PBEsol ΔSCF on r²SCAN+rVV10 geometries predicts that a surface Hf atom (bonded to 6 O, and to Cl of the adsorbate; 1.5 Å below the adsorbate-free surface's top heavy atom; one of 2 alike) beside reacted SiMe2Cl2 (split into C2H6ClSi (on Hf and O) and Cl (on Hf)) on hydroxylated (1̄11) surface of monoclinic HfO₂ with 2.3 terminal and 2.3 bridging OH groups per nm² (coverage 0.76 per nm²) (remark: its lab check passed, but had no case like this; other products may be lower; less sure for a transition metal in a compound) has a core-level Hf 4f7/2 binding-energy shift (relative to the substrate's own line) of 0.08 eV.